First-principles data

Bi3W4P3S8 (P3) was studied in r2SCAN+rVV10, where its theoretical density equals 6.87 g/cc, its energy relative to competing phases equals 116 meV per atom and its cohesion energy equals 4.75 eV atom⁻¹.

AcHg2 (Imma) was studied in GGA-PBEsol, where its cell volume per atom equals 28 A^3/atom.

Within r2SCAN+U, SrPbCu4O4 (P-1, No. 2) is found to have a cell volume per atom of 15 A^3/atom.

Within r2SCAN+rVV10, the (010) facet of InGe2P (Pmn2_1, No. 31) is found to have an E_vac − E_VBM of 4.6 eV.

Within r²SCAN, Ti2NbB6 (P6/mmm, No. 191) is found to have a theoretical density of 5.35 g/cc, an energy relative to competing phases of 8 meV per atom and a total density of states (TDOS) at E_F of 0.23 per eV per atom.

Within r²SCAN, Zr8Re (P-6m2, No. 187) is found to have a cell volume per atom of 22 A^3/atom.

La2ZnGaSiAsO2 (R3m, No. 160) was studied in r²SCAN, where its incompressibility equals 87 GPa.

Within ensemble Monte Carlo (on r2SCAN's valleys corrected by HSE06), pyrite-type SnO2 (Pa-3, No. 205) is found to have an average electron velocity over the first 50 nm at 300 kV/cm of 3.01 10⁷ cm/s and an electron drift velocity v_d at E = 300 kV/cm of 2.81 10⁷ cm/s.

Sr6Bi3O (Cmc2_1, No. 36) was studied in r2SCAN+rVV10, where its theoretical density equals 4.96 g/cc, its energy relative to competing phases equals 147 meV per atom, its cohesion energy equals 3.58 eV atom⁻¹ and its total density of states (TDOS) at E_F equals 0.40 per eV per atom.

Within r²SCAN, Ca2GaON (P4/nmm, No. 129) is found to have an enthalpy of formation of -1.8 eV atom⁻¹.

Within Boltzmann equation in PET-MAD, on a structure that the potential relaxed and DFT didn't, Ga2OF4 (Cc) (temperature: 300) is found to have a direction-averaged lattice thermal conductivity at room temperature from the phonon BTE with a machine-learning interatomic potential of 5.70 W m⁻¹ K⁻¹, a lattice thermal conductivity along the most conductive direction at room temperature from the Boltzmann transport equation with a machine-learned potential of 6.76 W m⁻¹ K⁻¹, a lattice thermal conductivity along the least conductive direction at room temperature (BTE, machine-learned potential) of 4.84 W m⁻¹ K⁻¹, a max/min LTC anisotropy at room temperature (MLIP-BTE) of 1.40, a mean phonon thermal conductivity κ_ph at room temperature for isotopically pure material (Boltzmann transport, machine-learned force field) of 5.72 W m⁻¹ K⁻¹ and a mean ratio of phonon linewidth to phonon frequency at room temperature from the Boltzmann equation with MLIP force constants of 2.10 %.

WGe2 (Cccm, No. 66) was studied in a learned potential, on a structure that the potential relaxed and DFT didn't, where its V_MLIP (MLIP-relaxed geometry, not DFT-relaxed) equals 14.98 A^3/atom, its formation energy from a machine-learning potential on its own relaxed structure without DFT relaxation equals 0.109 eV atom⁻¹ and its MLIP energy above competing phases (MLIP-relaxed structure, no DFT relaxation) equals 109 meV per atom.

HgWS2 (P-3m1) was studied in r2SCAN+rVV10, where its incompressibility equals 51 GPa.

The (11-26) facet of Ac2S3 (R-3c, No. 167) was studied in r²SCAN, where its surface formation energy equals 0.7 J m⁻².

Within HSE, Ge2SiTe3 (P3m1, No. 156) is found to have a calculated smallest direct gap of 0.78 eV.

Nb8V2Tc4O7 (P4/mmm) was studied in Meep, on r2SCAN, where its WGP extinction ratio at 365 nm equals 35.9 dB and its pass-axis transmittance of the wire grid at 365 nm equals 64 %.